## ordered MgTe0.75Se0.25 [P-4m2], 300 K
r²SCAN+rVV10 results
lattice thermal conductivity along the a axis within a single 100 nm grain: 5.4 W/mK
intragrain lattice thermal conductivity along b for a grain size of 100 nm: 5.4 W/mK
intragranular κ_lat along the c axis (grain size 100 nm): 3.5 W/mK

## NaZnP (sodium zinc phosphide) [P4/nmm]
r²SCAN+SOC results
remark: The undoped crystal's own electrons and holes change the coefficient by 10 μV/K or more up to 10¹⁸ per cm³ at 900 K, and the second set's often at heavier doping and lower temperature too. Those values hang on the gap, and on giving electrons and holes the same relaxation time. r2SCAN usually makes a gap too narrow. HSE06 gives these bands a gap of 1.75 eV
thermoelectric power of the undoped crystal at 600 K with density-of-states scattering: -921 μV K⁻¹
thermoelectric power of the undoped crystal at 900 K with density-of-states scattering: -630 μV K⁻¹

## ZnGeO3 [Amm2]
r2SCAN results
remark: signs depend on the cell's orientation
electronic part of the linear electro-optic coefficient r33: 0.94 pm/V
electronic part of the linear electro-optic coefficient r42: -1.03 pm/V
electronic part of the linear electro-optic coefficient r23: -0.88 pm/V
electronic part of the linear electro-optic coefficient r51: -0.51 pm/V
electronic part of the linear electro-optic coefficient r13: -0.43 pm/V

## Ag3TiF7 (silver titanium fluoride) [R3m]
r2SCAN results
wavenumber of the most intense infrared band: 485 cm^-1
band strength A of the most intense IR absorption: 1501 km/mol
ΣI_IR: 3463 km/mol
ωLO,max: 580 cm^-1